First-principles data

Q: What does B2GP-PLYP-D3(BJ)//ωB97X-D3(BJ) give for gaseous Co(tBu-dad) (name: (1,4-di-tert-butyl-1,4-diazabutadiene)cobalt) (remark: the doublet is spin-contaminated, so the true gap may differ much; a ground state's spin is unsure)?
A: The electronic energy of the doublet relative to the quartet is 0.70 eV.

Q: What does B2GP-PLYP-D3(BJ)//ωB97X-D3(BJ) give for gaseous WCl2(OH) (name: dichloro(hydroxo)tungsten) (remark: the doublet is spin-contaminated, so the true gap may differ much)?
A: The electronic energy of the doublet relative to the quartet is 0.40 eV.

Task: estimate the PBE0-D3(BJ)//ωB97X-D3(BJ) result for gaseous MoCp2(OMe)2⁻ (quartet, rearranged, anion of: bis(cyclopentadienyl)dimethoxomolybdenum) (remark: a ground state's spin is unsure).
Answer: electronic energy of the doublet relative to the quartet 0.16 eV

Task: estimate the ωB97M-V//ωB97X-D3(BJ) result for gaseous NbOBr⁻ (quartet, anion of: bromooxoniobium) (remark: the doublet is spin-contaminated, so the true gap may differ much).
Answer: electronic energy of the doublet relative to the quartet 0.27 eV